Simulation summary

Calculations on tetrakis(dimethylamido)hafnium adsorbed on a full inhibitor layer of (dimethylamino)trimethylsilane (bound by SiMe3(NMe2) + H* → SiC3H9* + C2H7N; 3.1 per nm²) on monoclinic HfO2(-111) hydroxylated to 2.3 OH/nm² at terminal sites and 2.3 OH/nm² at bridging sites (1.31 nm² supercell) with optB88-vdW//r²SCAN+rVV10 (remark: not checked against measurements) yield a molecular E_ads, negative for exothermic adsorption of -0.90 eV. Calculations on Si2Cl6 adsorbed on a full inhibitor layer of aniline (bound by aniline → C6H6N* + ½ H2; 4.5 per nm²), less one molecule per cell, on bare TiN(100) (1.78 nm² cell) with r²SCAN+rVV10 (remark: not checked against measurements; it binds more strongly between the inhibitors) yield a molecular E_ads, negative for exothermic adsorption of -0.55 eV. Calculations on tricarbonyl(trimethylenemethane)ruthenium adsorbed on a full inhibitor layer of 1-hexene (bound by BuCHCH2 → C6H11* + ½ H2; 2.7 per nm²), less one molecule per cell, on clean Cu(111) surface (1.48 nm² supercell) with rev-vdW-DF2//r²SCAN+rVV10 (remark: not checked against measurements; the inhibitors move aside, over an unknown barrier) yield a molecular E_ads, negative for exothermic adsorption of -0.45 eV. With rev-vdW-DF2//r²SCAN+rVV10, we obtain for (tert-butylimido)tris(dimethylamido)tantalum adsorbed on a full inhibitor layer of butanethiol (bound by BuSH → C4H9S* + ½ H2; 6.1 per nm²), less one molecule per cell, on bare W(110) (1.48 nm² cell) (remark: not checked against measurements; the reference layer relaxed to a lower form) a molecular E_ads, negative for exothermic adsorption of -0.63 eV. With rev-vdW-DF2//r²SCAN+rVV10, we obtain for tricarbonyl(trimethylenemethane)ruthenium adsorbed on a full inhibitor layer of ethanol (bound by EtOH + OH* → C2H5O* + H2O; 4.5 per nm²) on hydroxylated (-111) surface of monoclinic ZrO2, with 4.5 bridging OH groups per nm² (1.33 nm² supercell) (remark: not checked against measurements) a molecular E_ads, negative for exothermic adsorption of -0.38 eV. Calculations on H2 adsorbed on methylated amorphous SiO2 (a model of SiOCH), with 2.8 Si-CH3 and 1.4 OH per nm², carrying the product of O-H* + Ru(EtCp)(NC4H4) → O-Ru(EtCp)* + pyrrole (1.45 nm² supercell) with ωB97M-V//r²SCAN+rVV10 (remark: not checked against measurements; one patch of a glass that a learned potential made; the reference surface relaxed to a lower form; the slab may have a lower form) yield a molecular E_ads, negative for exothermic adsorption of -0.59 eV. Calculations on tricarbonyl(trimethylenemethane)ruthenium adsorbed on a full inhibitor layer of 1,2-ethanedithiol (bound by ethanedithiol + NH2* → C2H5S2* + NH3; 3.4 per nm²) on amorphous Si3N4 with 4.3 NH2 and 4.3 NH per nm² (1.16 nm² cell) with rev-vdW-DF2//r²SCAN+rVV10 (remark: not checked against measurements; one patch of a glass that a learned potential made; the reference layer relaxed to a lower form; the slab has a lower form) yield a molecular E_ads, negative for exothermic adsorption of -0.46 eV. With optB88-vdW//r²SCAN+rVV10, we obtain for RuO4 adsorbed on clean Ru(10-10) surface (0.92 nm² supercell) (remark: not checked against measurements; a bond of the adsorbed molecule is much longer than in the gas; its electronic state is in doubt; r2SCAN+rVV10's magnetism here may be an artefact) a molecular E_ads, negative for exothermic adsorption of -7.11 eV.